| crystal | symmetry | system | theory | remark | result |
|---|---|---|---|---|---|
| dissociation of adsorbed Ir(cyclo[CCHCHCHCH]) into Ir* and cyclo[CCHCHCHCH]* on Ir(211) | - | - | harmonic transition-state theory on RPBE//rev-vdW-DF2 | an adsorbate's ring lies on the surface, and has nearly left its metal | decadic logarithm of the forward rate coefficient in s⁻¹ at 200 °C -0.8; decadic logarithm of the forward rate coefficient in s⁻¹ at 300 °C 1.7; decadic logarithm of the forward rate coefficient in s⁻¹ at 400 °C 3.4 |
| amorphous gallium-zinc oxide (1:5 Ga:Zn) | - | Zn atom (bonded to 4 O; 3.26 Å from the defect) at an O vacancy holding one H (charge +1; as H on metal; the missing O was bonded to 5 Zn; nearest metals Zn at 1.9 Å, Zn at 2.3 Å, Zn at 2.3 Å, Zn at 2.4 Å and Zn at 2.7 Å) | r2SCAN | not checked against measurements; a learned potential made the glass; without the cell's charged background, about 0.2 eV higher per unit of positive charge; with the core hole its sign may differ | initial-state Zn 1s core-level binding energy shift relative to the Zn average in the defect-free film -0.62 eV; initial-state Zn 1s core-level binding energy shift relative to the same atom in the defect-free structure -0.16 eV |
| gallium dangling bond back-bonded to three N atoms with an F atom added, near the interface of Si3N4 on the polar faces of GaN | - | 0.6 Å into the GaN from interface 1, the Ga face, (0001), of GaN against Si3N4 | r2SCAN | one site in one model; the site was built around H, so may be tight; a lower structure may be missing; the passivant also bonds to other atoms; not checked against measurements | E_pass (vs. F2 molecules, EF at GaN midgap, exothermic if negative) -4.69 eV; passivation energy ΔE_pass with HF as precursor and 1/2 H2 as by-product (negative = exothermic), EF at midgap of GaN -1.88 eV |
| cubic HfC | Fm-3m | Cl at an interstitial site, another low site, Cl takes a site of C and pushes that atom out, Cl next to 6 Hf and 6 C, host C displaced off the lattice sites, 0.04 Å from the nearest ideal C site | PBEsol on rescaled r2SCAN geometries | not checked against measurements | energy relative to the most stable r2SCAN site (Cl with 6 Hf and 2 C neighbors, host C displaced off the lattice sites) excluding zero-point energy -0.15 eV |
| monoclinic ZrO2 | P21/c | vanadium-on-Zr substitution, net spin 1 μB at charge 0 and 2 μB at charge -1 | HSE06 | the carrier changes its orbital on the way; from an extrapolated curve; such barriers missed their lab check, and real ones can be far lower | classical activation energy for electron capture at charge 0, from the CC diagram 0.45 eV |
| reaction Rh(Me-amd)(CO)* → Rh(Me-amd)* + CO* on Si-terminated MnP-type RhSi(011) (axes b < a < c) precovered with 15.2 Si per nm² | - | 1.58 nm² cell, Me-amd: N,N'-dimethylacetamidinate | harmonic transition-state theory on r2SCAN+rVV10//rev-vdW-DF2 | the same calculation in rev-vdW-DF2 missed its lab check on clean surfaces' barriers; the surface itself rearranges; an adsorbed state may be short-lived; the barrier may be far too high, as the path may not begin at the reactant's lowest pose | decadic logarithm of the forward rate coefficient in s⁻¹ at 200 °C 1.2; decadic logarithm of the forward rate coefficient in s⁻¹ at 300 °C 3.3; decadic logarithm of the forward rate coefficient in s⁻¹ at 400 °C 4.7 |
| interstitial O in amorphous In-Ga-Zn oxide (In:Ga:Zn = 3:1:1) | - | at a site where it rests at charge 0 as a peroxide ion, with O bonded to In at 2.23 Å, In at 2.26 Å, and O bonded to In at 2.08 Å, Ga at 2.14 Å | HISS | a learned potential made the glass; not checked against measurements, and a related check on crystals missed; a single hole may be bound too weakly; one site in one model; includes a lasting rearrangement of the glass | (-/0) thermodynamic transition level below the conduction band edge 0.17 eV; (2-/-) thermodynamic transition level below the conduction band edge 1.47 eV; (2-/-) thermodynamic transition level above the valence band edge 1.83 eV |
| a regular As-As bond with added 2 F near the interface of Al2O3 on As-terminated In0.5Ga0.5As(001) | - | 1.2 Å into the In0.5Ga0.5As from interface 2, the lower As-terminated (001) face of In0.5Ga0.5As against Al2O3 | r2SCAN | one site in one model; shallow levels aren't counted; the passivant doesn't stay bonded at the defect; includes a wider rearrangement of the stack | stable charge state q at EF = EV (In0.5Ga0.5As) -1 e; stable charge state for the Fermi level at the In0.5Ga0.5As conduction band minimum -2 e |
| InAlP2 | P-4m2 | Pt on Al's site | DD-RSH-CAM | - | 0–0 transition energy for electron capture starting from charge state 0 1.42 eV; relaxation energy for electron capture in charge state 0 0.22 eV; average phonon energy ⟨ħω⟩ for electron trapping at a defect of charge 0 32 meV; lower-bound Huang-Rhys factor for capture of an electron by the defect with charge 0 6.6; classical electron capture barrier ΔEb (initial charge 0) 1.68 eV; PL band maximum ħω_max for radiative capture of a CBM electron in charge state 0 1.20 eV |
| tetragonal ZrSiO4 | I41/amd | vacancy–F complex (V_Si–F_O), charge 0, spin 1/2, about Cs symmetry, nucleus: Si with 4 O at 1.62 to 1.64 Å, 4.33 Å from the atom with the most spin, mean of 2 alike | r2SCAN on HSE06 geometries | the isotropic part lacks core polarization | A_iso(²⁹Si) 0.71 MHz; silicon-29 dipolar hyperfine coupling constant (A∥ − A_iso)/2 -0.12 MHz |
| a C dangling bond (backed by three Si, a C adatom over a second-layer C) near the interface of nitrided SiO2 on the polar faces of 4H-SiC | - | 0.5 Å into the amorphous SiO2 from interface 1, the Si face, (0001), of 4H-SiC against nitrided SiO2, total charge 0, reaction: C-H → bare C + H in a nearby bond | r2SCAN | one path at one site in one model; more than one step, with one saddle converged; a lower spin state wasn't relaxed; the same calculation in HSE06 missed its lab check | forward energy barrier 5.02 eV |
| amorphous HfO2 on amorphous Al2O3 | - | O atom (bonded to 3 Al at 1.72 to 1.83 Å; 2.3 Å from the defect's centre; 2.6 Å into the amorphous Al2O3 from the interface) at an O vacancy (charge 0; 4.2 Å into the amorphous Al2O3 from the interface) in a stack | PBEsol ΔSCF on HSE06 geometries | atoms' shifts narrowly missed their lab check; one small model of the interface | EB − ⟨EB⟩ for O 1s (average taken inside the amorphous Al2O3 without the defect) 0.17 eV; oxygen 1s chemical shift excluding final-state screening, referred to the average photoemission line inside the amorphous Al2O3 film without the defect 0.16 eV; final-state term in ΔEB(O 1s), taking the interior mean of the defect-free amorphous Al2O3 as zero 0.01 eV |
| thermal ALD of CuAl on Al/Cu-terminated η2-CuAl(001) (axes b < c < a) from Cu(hfac)2, then AlCl3, then H2 | - | doses: 10 Pa for 2 s then 100 Pa for 10 s then 100 Pa for 10 s, with 5 s purges, hfac: hexafluoroacetylacetonate | a mean-field microkinetic model on rev-vdW-DF2 (worse than guessing on published processes) | this model missed its lab check; the precursor already loosens a ligand as it lands; the model has no sink for the precursor's carbon, so any that stays limits growth; saturation is unsure, as dense layers rebuild the surface; no growth of CuAl; that may be false, as this functional puts deposition too far uphill | net Al growth per cycle at 400 °C 0.00 atoms/nm²; net Cu growth per cycle at 400 °C 0.00 atoms/nm² |
| 4H-SiC | - | Si–N complex (Si_C–N_C), 4H polytype, charge 0, spin 1/2, on the hexagonal site of C and the quasi-cubic site of C, about Cs symmetry, nucleus: N with 4 Si at 1.88 to 1.91 Å, part of the defect, 1.91 Å from the atom with the most spin | r2SCAN on HSE06 geometries | this charge is never the stable one | ¹⁴N nuclear quadrupole coupling constant -0.88 MHz; spin density integrated over the atom's Voronoi cell 0.062 electrons |
| a-InGaZnO (In:Ga:Zn = 1:2:1) | - | O atom (bonded to 2 Ga and 2 Zn at 1.89 to 2.18 Å), defect-free, quenched sample 8 | HSE06 on r2SCAN geometries | such values missed their lab check; a learned potential made the glass | ¹⁷O NMR quadrupolar coupling parameter C_Q 2.95 MHz |
| fluorinated bixbyite Y2O3(111) surface (3.1 bridging F/nm²) | - | surface Y atom (bonded to 5 O, and to Cl of the adsorbate; 1.5 Å below the adsorbate-free surface's top heavy atom) beside reacted SiMe3Cl (split into C3H9Si (on O) and Cl (on Y)), coverage 0.52 per nm² | r2SCAN ΔSCF on r2SCAN+rVV10 geometries | its lab check passed, but had no case like this; other products may be lower; less sure for a transition metal in a compound | Y 3d5/2 BE shift from the substrate signal 0.20 eV; initial-state contribution to the Y 3d5/2 core-level shift relative to the substrate peak 0.20 eV; relaxation contribution to the Y 3d5/2 chemical shift with respect to the substrate peak 0.00 eV |
| polar Pca2₁ phase of HfO2 doped with N on 3.12% of anion sites and compensated by vacancies on 1.56% of O sites | - | (111) film at 0% biaxial strain, Hf32O61N2 cell, lowest unconstrained path found for polarization reversal in 32 formula units | LDA | not checked against measurements | switching barrier Eb 53.3 meV per formula unit |
| Al2O3 | R-3c | cleavage on the (10-14) plane, corundum-type structure, a cut that shares one atomic plane's atoms between the two sides, with O outermost on both sides | r2SCAN | this cut was chosen for its relaxed work, and a flat one may break fewer bonds; on a k-mesh that may miss the band edges | computed Eg (rigid opening δ = 1.05 Å) 3.37 eV; computed Eg (rigid opening δ = 1.4 Å) 2.18 eV; computed Eg (rigid opening δ = 1.9 Å) 1.03 eV; computed Eg (rigid opening δ = 2.6 Å) 0.28 eV; computed Eg (rigid opening δ = 3.6 Å) 0.10 eV |
| cubic InP | F-43m | vacant In site at the In-core Lomer edge dislocation, Burgers vector 1/2⟨110⟩, line along ⟨110⟩, glide plane (001), core structure: 5/7 ring, one defect per 16.7 Å of line | r2SCAN | the crystal between the cell's cores is strongly sheared; a neighbour fills the vacancy at the core or in the bulk | core-centre distance of the minimum-energy site, charge +1 6.3 Å |
| Ni(PF3)4 on the Ni-precovered (7.8 atoms nm⁻²), Ni/Si-terminated NiSi(111) surface | - | 1.54 nm² cell | optB88-vdW//rev-vdW-DF2 | the same calculation in rev-vdW-DF2 missed its lab check on clean surfaces; an adsorbed state may be short-lived | adsorbate binding energy (negative = attractive) -0.99 eV |
| wurtzite BeO | P63mc | Sr on Be's site | DD-RSH-CAM | the carriers may be the host's own | 0–0 transition energy for electron capture starting from charge state +1 9.65 eV; relaxation energy for electron capture in charge state +1 1.38 eV; average phonon energy ⟨ħω⟩ for electron trapping at a defect of charge +1 106 meV; lower-bound Huang-Rhys factor for capture of an electron by the defect with charge +1 13.0; classical electron capture barrier ΔEb (initial charge +1) 12.33 eV; PL band maximum ħω_max for radiative capture of a CBM electron in charge state +1 8.26 eV |
| β-Si3N4 | - | Si–Al complex (Si_N–Al_Si), on the N site with 3 Si neighbours at a mean 1.73 Å, net spin 1 μB at charge +3 and 0 μB at charge +2, in a metastable form at charge +3 | DD-r2SCAN | it has rearranged away from the named sites; one charge is never the lowest (negative U) | configuration coordinate displacement ΔQ for the +3/+2 transition 1.42 amu^½ Å; largest shift in atomic position between the relaxed +3 and +2 charge states 0.13 Å |
| 2H-AlN | - | Y–Ti complex (Y_Al–Ti_Al), charge 0, spin 1/2, about Cs symmetry, nucleus: Ti with 4 N at 1.96 to 2.05 Å, part of the defect and with the most spin | DD-PBE0 on HSE06 geometries | transition-metal guests' couplings missed their lab check; the orbital term is left out, and may be large | dipolar hyperfine constant T for ⁴⁷Ti (A∥ = a_iso + 2T) 13.0 MHz |
| amorphous indium-gallium oxide (1:2 In:Ga) | - | O atom (neighbours Ga at 1.88 Å (which has 4 O), Ga at 1.96 Å (5 O), Ga at 2.03 Å (5 O), In at 2.33 Å (6 O)), defect-free, quenched sample 3, 1 eV broadening, energy scale calibrated to ZnO's measured peak | r2SCAN with half a core hole | such values missed their lab check; a learned potential made the glass | leading-edge position of the O K-edge XAS at σ_abs = 0.25 Mb 533.34 eV; spectral centroid Ec of the oxygen K-edge absorption in the range 528 to 548 eV 539.30 eV; photon energy of the 1st of 3 absorption maxima at the oxygen K edge 535.1 eV; O K-edge NEXAFS peak energy (2nd peak out of 3) 538.2 eV; position of the 3rd of 3 oxygen K-edge X-ray absorption peaks 545.2 eV |
| h-BN | - | O–Mg complex (O_N–Mg_B), at the measured lattice, charge +1, spin 1/2, about Cs symmetry, nucleus: Mg with 1 O at 1.95 Å and 3 N at 1.95 to 2.12 Å, part of the defect, 1.95 Å from the atom with the most spin | HSE06 | - | ²⁵Mg nuclear quadrupole coupling constant -11.8 MHz; η 0.51; spin density integrated over the atom's Voronoi cell -0.001 electrons; spin-up minus spin-down s occupation in the atom's PAW sphere -0.004 electrons; d-orbital spin population in the atom's PAW sphere 0.004 electrons |
| gaseous Te(OiPr)2 | - | name: diisopropoxotellurium | CCSD(T)//ωB97X-D3(BJ) | not checked against measurements | vertical IE 7.99 eV; adiabatic IE 7.65 eV; adiabatic electron affinity Eea 1.14 eV; anion vertical detachment energy 2.79 eV |
| orthorhombic Mo2C | Pbcn | ζ-Fe2N-type structure, axes a < c < b, in tension along [001], other stresses relaxed | r2SCAN | this method missed its lab check; in r2SCAN an instability sets in before the peak | theoretical tensile strength, taken at the first true-stress peak 36.9 GPa; theoretical strength as a fraction of the modulus of elasticity E 0.095 |
| gaseous Si(iPr)4 | - | name: tetraisopropylsilane | G0W0@ωB97X-D3(BJ)//ωB97X-D3(BJ) | not checked against measurements | ionization energy of occupied level 16, counted from the highest, degenerate levels grouped 22.1 eV; ionization energy of occupied level 17, counted from the highest, degenerate levels grouped 24.4 eV; ionization energy of occupied level 18, counted from the highest, degenerate levels grouped 24.9 eV |
| zinc-blende GaAs | F-43m | vacancy–Si complex (V_Ga–Si_Ga), charge 0, spin 1, about C1 symmetry, nucleus: As with 4 Ga at 2.45 to 2.48 Å, 4.02 Å from the atom with the most spin | PBEsol on HSE06 geometries | the ground state is unsure | quadrupole coupling constant e²qQ/h of ⁷⁵As 9.44 MHz; spin density integrated over the atom's Voronoi cell 0.040 electrons |
| a-InGaZnO (In:Ga:Zn = 2:1:3) | - | Ga atom (neighbours O at 1.82, 1.82, 1.87 and 1.91 Å; nearest metal Ga at 2.89 Å; 2.25 Å from the defect) at interstitial H (charge +1; as a hydroxyl; nearest metals Ga at 2.2 Å, Zn at 2.4 Å, Zn at 2.6 Å, Ga at 2.9 Å and In at 2.9 Å) | HSE06 ΔSCF on r2SCAN geometries | not checked against measurements; a learned potential made the glass; without the cell's charged background, about 0.2 eV higher per unit of positive charge | core-electron binding energy shift ΔCEBE of Ga 2p from the Ga mean in the defect-free film 0.33 eV |
| O interstitial defect in the vicinity of the monoclinic HfO2(001)/a-SiO2 interface | - | 0.3 Å into the monoclinic HfO2 from interface 2, bonded to 2 O at charge +2, bonded to 2 Hf + 1 Si at charge -2 | TASK | one site in one model; shallow levels aren't counted; the defect moves or rebonds away from this site; its depth differs with its charge | stable charge state (EF at VBM of monoclinic HfO2) 1 e; most stable charge state with the Fermi level at the conduction-band minimum of monoclinic HfO2 -2 e |
| bare Ta(110) surface | - | ordered monolayer of the sulfonic acid C6H6O3S (R-SO3H → RSO3* + ½ H2, R = phenyl), 3.72 molecules per nm², 2 per cell | rev-vdW-DF2 | not checked against measurements | work function of the bare surface 5.02 eV |